* monoclinic Ta$_4$WTe$_{10}$ (Cm, #8), Bi atom occupying a Te lattice site (site 5 of 10), 1 in 30: r2SCAN+rVV10 density of states within about 0.4 eV of the Fermi level 0.567 states/eV per atom
* orthorhombic ScZrNi$_4$Ga$_2$ (Amm2, #38): HSE06 hybrid DFT calculated band gap 0.00 eV
* orthorhombic Fr$_2$Sb$_3$ (Fmmm, #69): DFT (PBEsol) volume 48.7 Å³ per atom
* orthorhombic TaPd$_3$ (100) surface (Pmmn, #59), 4.5 Å film: EAM (force field) surface energy 1.35 J/m²